{"compound": "Mn2Ru4SbAs", "space_group": "P4/mmm, no. 123", "method": "RPA@PBEsol", "remark": "doubtful: it includes the strain energy of another functional's geometry", "enthalpy of mixing ΔH_mix from the Fm-3m end members MnRu2Sb and MnRu2As [meV atom⁻¹]": 31.41}